Computed values

ωB97X-D3(BJ) gives the transition state of the gas-phase reaction Ru(C2H5)Cp(CO)2 + cyclo[CH2SiH2CH2SiH2] → Ru(CH2SiH2CH2SiH2CH2CH3)Cp(CO)2 (singlet path, step 2 of 2; second reactant: a molecular model of a carbosilane ring of two Si; surface modeled: a low-k organosilicate) a separation of the silicon and carbon atoms between which the reaction forms a bond of 1.95 angstrom and a Si–C Mayer BO (bond made in the reaction) of 0.93.
B3LYP-D4/C-PCM gives the transition state in the aqueous cleavage of the Si-C bond of Si(CH2SiH3)2F-CH2SiH3 (a cluster model of SiC or SiCO) by HF2⁻ (3 further explicit waters, etchant at 1 mol/L, direct path with no adduct; at this point: Si-F forms, Si-C breaks and H transfer) a Si–C_LG distance (LG: leaving group) of 2.075 angstrom, an imaginary frequency magnitude of 970 cm⁻¹, a Si-F distance (forming bond) of 1.776 angstrom and an angle between the incoming and leaving groups at the reaction center of 84 degrees.
B3LYP-D4/C-PCM gives the second transition state in the aqueous cleavage of the Si-C bond of Si(OH)3-CH2SiH3 (a cluster model of SiC or SiCO) by HF2⁻ (4 further explicit waters, etchant at 1 mol/L, associative path; at this point: Si-C breaks and 3 H transfers) a Si–C_LG distance (LG: leaving group) of 2.794 angstrom and an imaginary frequency magnitude of 312 cm⁻¹.
ωB97X-D3(BJ) gives the transition state of the gas-phase silylation SiCl(CH3)3 + Si2H6 → CH3SiCl(CH3)SiH3 + SiH3CH3 (singlet path) a breaking Si–C bond length of 2.18 angstrom, a Mayer bond order of the breaking Si–C bond of 0.59, a scissile Si–Si bond length of 2.57 angstrom, a breaking-bond Si-Si bond order (Mayer) of 0.46, a forming-bond distance r(Si–Si) of 2.51 angstrom and a Si-Si Mayer bond order (forming bond) of 0.52.
B3LYP-D4/C-PCM gives the second transition state in the aqueous cleavage of the Si-C bond of Si(OH)3-CH2SiH3 (a cluster model of SiC or SiCO) by water (4 further explicit waters, in pure water, associative path; at this point: Si-C breaks and H transfer) a Si–C_LG distance (LG: leaving group) of 2.834 angstrom and an imaginary frequency magnitude of 258 cm⁻¹.
B3LYP-D4/C-PCM gives the first intermediate (INT1) of the Si(NH$_2$)$_3$-CH$_2$SiH$_3$ + HF$_2$⁻ reaction in water (Si–C bond cleavage, cluster model of SiCN) (3 further explicit waters, etchant at 1 mol/L, associative path; at this point: adduct) a Si–C_LG distance (LG: leaving group) of 1.889 angstrom, a silicon–fluorine distance in the new bond of 1.733 angstrom and a new bond–leaving group bond angle of 94 degrees.
ωB97X-D3(BJ) gives gaseous SiMe2F⁺ (singlet, cation of: fluorodimethylsilicon) a Si(center)–C(ligand) distance of 1.810 angstrom, a Si–F distance of 1.557 angstrom, a θ(C–Si–C) of 130 degrees and a C–Si–F interatomic angle of 115 degrees.
ωB97X-D3(BJ) predicts that gaseous SiMe3F (name: fluorotrimethylsilane) has a Si(center)–C(ligand) distance of 1.861 angstrom, a Si–F distance of 1.619 angstrom, a θ(C–Si–C) of 112 degrees and a C–Si–F interatomic angle of 107 degrees.
B3LYP-D4/C-PCM gives the first transition state in the aqueous cleavage of the Si-C bond of SiF3-CH(SiH3)2 (a cluster model of SiC or SiCO) by HF (3 further explicit waters, etchant at 1 mol/L, associative path; at this point: Si-F forms and H transfer) a Si–C_LG distance (LG: leaving group) of 1.828 angstrom, an imaginary frequency magnitude of 170 cm⁻¹, a Si-F distance (forming bond) of 2.416 angstrom and an angle between the incoming and leaving groups at the reaction center of 82 degrees.
B3LYP-D4/C-PCM predicts that the first transition state in the aqueous cleavage of the Si-C bond of Si(OSiH3)2(OH)-CH3 (a cluster model of a low-k organosilicate) by F⁻ (3 further explicit waters, etchant at 1 mol/L, associative path; at this point: Si-F forms) has a Si–C_LG distance (LG: leaving group) of 1.855 angstrom, an imaginary frequency magnitude of 129 cm⁻¹, a Si-F distance (forming bond) of 2.233 angstrom and an angle between the incoming and leaving groups at the reaction center of 84 degrees.